Simulation summary

IrSi2 in Pnnm was studied in DFT-HSE06, where its enthalpy of formation equals -0.50 eV/atom.

Within r²SCAN+SOC, monoclinic LaIn2BiTe3S in Pm is found to have an enthalpy of formation of -0.77 eV/atom.

Within LAK, Cu4InAu3Sn4 in I-42m (remark: doubtful: it includes the strain energy of another functional's geometry) is found to have an enthalpy of formation of 0.08 eV/atom.

Within MACE-MPA-0 (machine-learned potential), cubic YZr3N4 in Pm-3m is found to have an enthalpy of formation of -1.73 eV/atom.

Within SevenNet-0 (machine-learned potential), tetragonal Nb3W2V in P4/mmm is found to have an enthalpy of formation of -0.08 eV/atom.

trigonal Ta3Cu2Al3 in P3m1 was studied in DFT-HSE06 (remark: doubtful: it includes the strain energy of another functional's geometry), where its enthalpy of formation equals -0.02 eV/atom.

Within BLYP, trigonal KNaZn2P2 in P-3m1 (remark: doubtful: it includes the strain energy of another functional's geometry) is found to have an enthalpy of formation of -0.54 eV/atom.

tetragonal BeHg3S4 in I-42m was studied in DFT-PBEsol, where its enthalpy of formation equals -0.40 eV/atom.

monoclinic CaAg2P in Cm was studied in DFT (LDA), where its enthalpy of formation equals -0.35 eV/atom.

Within rMS-RPBEl, tetragonal Y4Pt3Pd in P4/mmm is found to have an enthalpy of formation of -1.12 eV/atom.

monoclinic RbTlS5 in Cm was studied in DFT-r2SCAN, where its enthalpy of formation equals -0.48 eV/atom.

Within SevenNet-0 (machine-learned potential), orthorhombic K4SiGeAs4 in I222 is found to have an enthalpy of formation of -0.45 eV/atom.